When H2 adsorbed on amorphous Si3N4 with 4.3 NH2 and 4.3 NH per nm², carrying the product of N-H* + Ru(cymene)(chd) → N-Ru(cymene)(chd·H)* (1.16 nm² cell) is calculated with r²SCAN+rVV10 (remark: one patch of a glass that a learned potential made; the reference surface relaxed to a lower form; the slab has a lower form), the shortest distance from the molecule's H to the surface's N is 2.53 Å and the adsorbate net charge from Bader analysis is -0.01 e.